Computed values

CuIn2 (Fm-3m, cubic), with the lattice vectors of AuIn2 by r²SCAN -> lowest optical phonon at the zone centre (negative if imaginary) 93.06 cm⁻¹
Al4TeSeS2 (P3m1) by PBE+D3(BJ) -> hole mass (harmonic mean over directions) 0.304 m_e, shear modulus (Hill average) 18.96 GPa, Young's modulus (Hill average) 47.33 GPa, elastic constant C11 94.85 GPa, elastic constant C12 24.63 GPa